formula & space group & case & method & remark & result \\
\hline
La at an Ta site in a-Ta4N & - & average over sites & DFT-r2SCAN & not checked against measurements; a learned potential made the glass & substitution energy (against bulk La and bulk Ta) 2.42 eV \\
gaseous LaOF & - & name: fluorooxolanthanum & G0W0@ωB97X-D3(BJ)//ωB97X-D3(BJ) & not checked against measurements & binding energy of occupied level 7 (counted from the highest, with levels of like energy grouped) 25.6 eV; binding energy of occupied level 8 (counted from the highest, with levels of like energy grouped) 28.0 eV; binding energy of occupied level 9 (counted from the highest, with levels of like energy grouped) 33.3 eV \\
α-cristobalite SiO2(101) with 4.9 single silanols per nm² & - & reaction O-WCl4* + H2 → O-WHCl3* + HCl (co-reactant's ligand exchange; following O-H* + WCl5 → O-WCl4* + HCl; the grafted W is bonded to one O and one OH of the surface), 1.63 nm² cell & r²SCAN+rVV10 & - & Bader charge of the reacting W atom at the transition state 2.34 e; Bader charge of the reacting Cl atom at the transition state -0.42 e \\
In at the Σ11 (113)[1-10] STGB in bcc Mo & - & Mo substitutional site, 2.7 Å off the boundary plane, 1 solute/0.99 nm² & DFT-r2SCAN & this method missed its lab check & segregation energy from a substitutional site in bulk Mo (negative if bound) -0.55 eV \\
a-InGaZnO (In:Ga:Zn = 3:1:1) & - & Zn atom (with a share of the trapped electrons; neighbours O at 1.89, 1.98 and 2.27 Å; nearest metal Ga at 2.33 Å; 1.76 Å from the defect) at an O vacancy with one H 3.9 Å away (charge -1; as H on metal; the missing O was bonded to 2 In and 1 Zn; the metals nearest to the vacant site are Ga at 1.1 Å, Zn at 1.8 Å, Zn at 2.0 Å, In at 3.3 Å and Zn at 3.4 Å) & LAK ΔSCF on r²SCAN geometries & not checked against measurements; a learned potential made the glass; it may ionize in a larger cell; metals trap two of the electrons, and in HSE06 such forms are almost never as stable as charge +1; without the cell's charged background, about 0.2 eV higher per unit of positive charge & core-level Zn 2p binding-energy shift (relative to its element's mean in the defect-free film) -0.16 eV \\
OH/H-terminated Si(100)-(2×1) (one of each per dimer, all OH on the same side of the dimer row) & - & C atom (in C12H33HfN4; bonded to 3 H and N; one of 4 alike) of reacted Hf(NEtMe)4 (turned into C12H33HfN4 (with H from the slab, on O)), coverage 0.42 × 10¹⁴ cm⁻² & HSE06 ΔSCF on r²SCAN+rVV10 geometries & not checked against measurements; the surface is metastable, as it has a lower form; other products may be lower & core-level C 1s binding-energy shift (relative to C bonded to 3 H and N in gaseous Hf(NEtMe)4, a mean over 4 such atoms) -1.31 eV \\
reaction Rh(CH2CHCHCH2)(Cp)* → Rh(CH2CHCHCH)(Cp)* + H* on Rh(111) precovered with 12.7 H per nm² & - & simulation cell of 1.57 nm² in the surface plane & RPBE//rev-vdW-DF2 & it binds differently on the clean surface & energy of the transition state less that on the clean surface, both relative to the gas 1.36 eV \\
MgSe8Zn7 & F-43m & Cu at an interstitial site (Cu_i), atomically ordered alloy & DFT-HSE06 & a lower state may be missing; this method missed its lab check & highest stable charge 1 e; lowest stable charge 0.00 e \\
TaN (tantalum nitride) & P-62m & manganese impurity atoms dissolved, chemical potentials bounded by the elemental phases or spontaneous vacancy formation, competing compounds not considered & DFT-r2SCAN & this method missed its lab check; may not be converged with the cell's size; this route is in doubt & equilibrium activation energy of diffusion by Ta vacancies, from its most stable site (Ta-rich) 7.13 eV; equilibrium activation energy of diffusion by Ta vacancies, from its most stable site (N-rich) 4.43 eV \\
second intermediate in the aqueous cleavage of the Si-N bond of Si(NH2)2F-N(SiH3)2 (a cluster model of silicon nitride) by HO2⁻ (keeping its O-O bond) & - & 3 further explicit waters, etchant at 1 mol/L, associative path; at this point: adduct & ωB97M-V/SMD//B3LYP-D4 & - & Si-N Wiberg bond order (bond to the leaving group) 0.69; intrinsic atomic orbital charge on the central Si 1.80 e; intrinsic atomic orbital charge on the leaving N -1.34 e; Si-O Wiberg bond order (new bond) 0.69 \\
attack of two HF molecules in water that cleaves the Si–O bond of Si(OSiH3)(OH)2-OH (a molecular model of SiO2) & - & associative reaction path, 1 M etchant as a preformed complex, 3 added explicit waters & PBE0-D3(BJ)/SMD//B3LYP-D4 & this method missed its lab check & Gibbs energy of the third transition state relative to the separated reactants (Si-O breaks and H transfer, 25 °C) 36.9 kJ/mol; Gibbs energy of the product complex relative to the separated reactants (25 °C) -4.9 kJ/mol \\
a shorted capacitor of polar (Pca21) HfO2 (001) between IrAl(110) electrodes & - & 8 cation planes thick, CsCl-type IrAl strained to fit the film, abrupt single-domain model, polarization counted from cubic fluorite, polarized from bottom to top, with one O moved from the film's outermost layer into the electrode at the top interface, one per 79 Å², neutral cell, planes counted from the interface that the polarization points away from & r²SCAN+rVV10 & not checked against measurements & defect-induced band shift relative to the Fermi level in cation plane 1 -0.02 eV; defect-induced band shift relative to the Fermi level in cation plane 2 -0.04 eV; defect-induced band shift relative to the Fermi level in cation plane 3 -0.07 eV; defect-induced band shift relative to the Fermi level in cation plane 4 -0.09 eV; defect-induced band shift relative to the Fermi level in cation plane 5 -0.12 eV; defect-induced band shift relative to the Fermi level in cation plane 6 -0.14 eV \\
amorphous Ga-Zn-O with Ga:Zn = 1:2 & - & O atom (neighbours Zn at 1.94 Å (which has 3 O), Ga at 1.95 Å (4 O), Zn at 2.02 Å (4 O), Zn at 2.14 Å (5 O); 3.47 Å from the defect) at an O vacancy (charge +2; the missing O was bonded to 1 Ga and 3 Zn; nearest metals Zn at 2.3 Å, Zn at 2.4 Å, Zn at 2.7 Å, Ga at 3.0 Å and Ga at 3.5 Å) & DFT-r2SCAN & such values missed their lab check; a learned potential made the glass & quadrupole coupling C_Q of ¹⁷O 3.32 MHz; field-gradient asymmetry η 0.24 \\
the aqueous oxidation of the Si-P bond of Si(OH)3-PH2 (a cluster model of phosphorus-doped silicon) by H2O2 & - & 3 further explicit waters, etchant at 1 mol/L, multistep oxidation & DLPNO-CCSD(T)/CBS//B3LYP-D4 plus ωB97M-V/SMD solvation & this method missed its lab check; the change with temperature is unreliable; a lower path may exist & log10 of the Eyring rate per bond in s⁻¹ (80 °C, 1 mol/L of etchant) -5.0 \\
aqueous [Hg(C2H8N2)2]²⁺ ion & - & roughly tetrahedral, singlet, ligand bound by 4 amine N; ligand, in any protonation state: ethylenediamine & ωB97M-V/SMD//B3LYP-D4 with no outer waters & - & intrinsic atomic orbital charge on Hg 1.36 e; mean intrinsic atomic orbital charge per ethylenediamine ligand 0.32 e; intrinsic atomic orbital charge on the most positive H 0.343 e \\
reaction Ti(N(CH3)2)4* → Ti(CH3NCH2)(N(CH3)2)3* + H* on Si-terminated C54-TiSi2(111) precovered with 13.2 H per nm² & - & simulation cell of 1.82 nm² in the surface plane & r²SCAN+rVV10//rev-vdW-DF2 & the same calculation in rev-vdW-DF2 missed its lab check on clean surfaces' barriers; the surface itself rearranges; the layer rearranges into a lower form than its reference; the layer has a lower arrangement that the search missed; counts from the reactant's rearranged layer; the search may have missed a lower arrangement of the layer; may include a further rebuilding of the surface & activation barrier from the adsorbed reactant 1.11 eV \\
hydroxyl-covered monoclinic ZrO2(-111) with a bridging OH density of 4.5 × 10¹⁴ cm⁻² & - & surface Zr atom (bonded to 6 O, and to N of the adsorbate; 1.5 Å below the adsorbate-free surface's top heavy atom) beside intact adsorbed HNMe2, coverage 0.75 × 10¹⁴ cm⁻² & PBEsol ΔSCF on r²SCAN+rVV10 geometries & its lab check passed, but had no case like this; its calibration, in a metal, may not carry over; less sure for a transition metal in a compound & core-level Zr 3d5/2 binding energy (from the vacuum level of the adsorbate-free surface, calibrated to one measured line) 185.53 eV \\
baddeleyite-type hafnium oxide & - & Y–C complex (YHf–CO), charge +2, spin 1/2, on the O site with 3 Hf at a mean 2.08 Å, about C1 symmetry, nucleus: Hf with 6 O at 2.03 to 2.28 Å and 1 C at 2.52 Å, 2.52 Å from the atom with the most spin & PBEsol on HSE06 geometries & - & net spin on the atom (in its Voronoi cell) 0.056 electrons \\
zinc-blende ZnS & F-43m & P on S's site, charge +3, C1 symmetry, local vibrational mode: the 3rd highest of 4 found about its light atoms, mostly of atoms other than the defect's P, in a phonon gap & DFT-r2SCAN & its lab check passed, but had no case like this; the defect has a further local mode, which wasn't calculated; the cell may be too small & harmonic wavenumber 265 cm-1; harmonic wavenumber (64-site cell, one k-point) 265 cm-1; harmonic wavenumber (³⁴S in place of ³²S at an S 2.19 Å from the defect's P) 262 cm-1 \\
gas-phase CuI···SiH(CH3)3 adduct formed prior to ligand exchange to CuH and SiI(CH3)3 & - & singlet state & PBE0-D3(BJ)//ωB97X-D3(BJ) & not checked against measurements & enthalpy at 298 K relative to the separated reactants -107.8 kJ/mol \\
oxygen vacancy near the interface between Al2O3 and In-terminated InAs(001) & - & 0.4 Å into the amorphous Al2O3 from interface 1, the upper cation-terminated (001) face of InAs against Al2O3, total charge +1, reaction: H in the O vacancy → the vacancy + H on a nearby anion & HISS + transition-state theory with a kT/h prefactor & one path at one site in one model; an end point may not be fully relaxed; not checked against measurements & log10 of the zero-point-corrected forward rate per second (at 125 °C) -9.6; log10 of the zero-point-corrected forward rate per second (at 400 °C) -0.2; log10 of the zero-point-corrected reverse rate per second (at 125 °C) 0.7; log10 of the zero-point-corrected reverse rate per second (at 400 °C) 5.9 \\
2H-molybdenum ditelluride & - & Sr at the Mo position (SrMo) & DFT-HSE06 & this charge state isn't settled & distance from the Sr atom to its nearest neighbour, Te (charge -2) 3.00 Å; displacement of the Sr atom from the lattice site (charge -2) 0.05 Å; distance from the Sr atom to its nearest neighbour, Te (charge -3) 2.99 Å; displacement of the Sr atom from the lattice site (charge -3) 0.01 Å \\
reaction AlCl3* → AlCl2* + Cl* on Al/Sc-terminated Al3Sc(111) precovered with 2.5 (MeCp) per nm² & - & simulation cell of 2.03 nm² in the surface plane & harmonic transition-state theory on RPBE//rev-vdW-DF2 & the saddle has no imaginary mode on a rigid slab; the surface itself rearranges; the layer rearranges into a higher form than its reference, and a lower one may exist; may include a further rebuilding of the surface; may be too fast, as any rise to the separated fragments isn't counted & log10 of the reaction probability per collision from the gas (300 °C, if the layer doesn't block it) -6.9 \\
subsurface interstitial F under the Ni-terminated δ-Ni2Si(100) surface & - & axes b < a < c, the most weakly bound atom of an adsorbed layer of 5.7 F atoms/nm² (3 per cell), with the others left on the surface, most stable site 2.15 to 4.3 Å deep & r²SCAN+rVV10 on rescaled rev-vdW-DF2 geometries & the same calculation in rev-vdW-DF2 missed its lab check on pure metals; metastable, as a structure with a displaced host atom lies over 1 eV lower & energy relative to F on the surface 4.58 eV \\